DFT results

[r2SCAN] CaYAgIn [F-43m]: bulk modulus = 54 GPa
[r2SCAN] SnVNb2 [Ama2]: bulk modulus = 154 GPa